r²SCAN-D4//ωB97X-D3(BJ) gives the gas-phase reaction e + RuOCl → RuO + Cl⁺ + 2e (remark: not checked against measurements; a ground state's spin is unsure) a thermochemical threshold energy at 0 K of 16.75 eV.

B2GP-PLYP-D3(BJ)//ωB97X-D3(BJ) predicts that dissociative electron attachment to gas-phase SiF<sub>3</sub>I yielding I⁻ and SiF<sub>3</sub> (remark: not checked against measurements) has a thermochemical threshold energy at 0 K of 0.43 eV.

PBE0-D3(BJ)//ωB97X-D3(BJ) predicts that Cl⁻ formation from gaseous ReCl<sub>5</sub> by electron-induced ion-pair dissociation, leaving ReCl<sub>4</sub>⁺ (remark: not checked against measurements) has a thermochemical threshold energy at 0 K of 7.35 eV.

r²SCAN-D4//ωB97X-D3(BJ) gives e + Si(O)H<sub>2</sub> → O + SiH<sub>2</sub>+ + 2e (dissociative ionization, gas phase) (remark: not checked against measurements) a thermochemical threshold energy at 0 K of 15.31 eV.

PBE0-D3(BJ)//ωB97X-D3(BJ) gives the gas-phase ion-pair formation e⁻ + TaCl5(PMe3) → TaCl4(PMe3)⁺ + Cl⁻ + e⁻ (remark: not checked against measurements) a thermochemical threshold energy at 0 K of 6.57 eV.

ωB97M-V//ωB97X-D3(BJ) predicts that the gas-phase dissociative electron attachment e⁻ + BMe → B⁻ + CH3 (remark: not checked against measurements) has a thermochemical threshold energy at 0 K of 3.73 eV.

PBE0-D3(BJ)//ωB97X-D3(BJ) predicts that the gas-phase dissociative electron attachment e⁻ + Li(OAc) → Li⁻ + OAc (remark: not checked against measurements) has a thermochemical threshold energy at 0 K of 4.40 eV.

ωB97M-V//ωB97X-D3(BJ) gives the gas-phase dissociative ionization e⁻ + Al(CF3)Cl → AlCl⁺ + CF3 + 2 e⁻ (remark: not checked against measurements) a thermochemical threshold energy at 0 K of 10.47 eV.

PBE0-D3(BJ)//ωB97X-D3(BJ) gives dissociative electron attachment to gas-phase SnH<sub>2</sub>Cl<sub>2</sub> yielding Cl⁻ and SnH<sub>2</sub>Cl (remark: not checked against measurements) a thermochemical threshold energy at 0 K of 0.33 eV.

B2GP-PLYP-D3(BJ)//ωB97X-D3(BJ) predicts that the gas-phase ion-pair formation e⁻ + SbH2(NEtMe) → SbH2⁻ + NEtMe⁺ (rearranged) + e⁻ (remark: not checked against measurements) has a thermochemical threshold energy at 0 K of 5.96 eV.

PBE0-D3(BJ)//ωB97X-D3(BJ) gives the gas-phase dissociative electron attachment e⁻ + AlMe(NH2)2 → Al(NH2)2⁻ + CH3 (remark: not checked against measurements) a thermochemical threshold energy at 0 K of 2.55 eV.

CCSD(T)//ωB97X-D3(BJ) predicts that dissociative electron capture by B(NH<sub>3</sub>) in the gas phase to form B⁻ and NH<sub>3</sub> (remark: not checked against measurements; the neutral has a lower form) has a thermochemical threshold energy at 0 K of 0.23 eV.